{"compound": "stepped silicon (001)-(2×1) surface, nonrebonded SB edge structure, all other surface sites capped by H", "system": "reaction GeH4(g) → GeH3* + H* (dissociative adsorption) at two neighbouring atoms of a step's edge (bare Si and bare Si), slab model with a 4.73 nm² lateral cell", "method": "r2SCAN+rVV10", "remark": "not checked against measurements", "adsorption energy before reaction, E(adsorbed) − E(separated) [eV]": -0.22, "ΔE_rxn from the separated reactants to the product [eV]": -2.43}
{"compound": "α-cristobalite SiO2(101) surface with a coverage of 4.9 F/nm²", "system": "etch step (*O)3SiF + Cl(g) → (*O)2SiClF + *O• (Cl• breaking the Si-O back bond, from the Si side), simulation box with 1.63 nm² in-plane area", "method": "RPBE//r2SCAN+rVV10", "remark": "not checked against measurements; without the halogen atom's spin-orbit coupling", "E_ads = E(surface + reactant) − E(surface) − E(reactant) [eV]": 0.14, "reaction energy ΔEr (product relative to isolated reactants) [eV]": 1.15}
{"compound": "otherwise H-covered Si(001)-2×1", "system": "reaction GeCl4(g) → GeCl3* + Cl* (dissociative adsorption) at the two atoms of one dimer (bare Ge and bare Ge), 2.36 nm² cell", "method": "HSE06-D3(BJ)//r2SCAN+rVV10 with a ωB97M-V cluster correction", "remark": "not checked against measurements", "adsorption energy before reaction, E(adsorbed) − E(separated) [eV]": -0.57, "ΔE_rxn from the separated reactants to the product [eV]": -2.74}
{"compound": "Ge(100)-(2×1), with one Cl on each dimer atom", "system": "etch step (*Ge)2(*GeCl)GeCl + H2O(g) → (*Ge)2(*GeCl)Ge(OH) + HCl(g) (H2O replacing Cl), 1.28 nm² cell", "method": "RPBE//r2SCAN+rVV10", "remark": "not checked against measurements", "E_ads = E(surface + reactant) − E(surface) − E(reactant) [eV]": 0.06, "relative energy of the separated products (separated reactants = 0) [eV]": 0.48, "ΔE (separated reactants → adsorbed products) [eV]": 0.98, "desorption energy E_des of the volatile product [eV]": -0.50}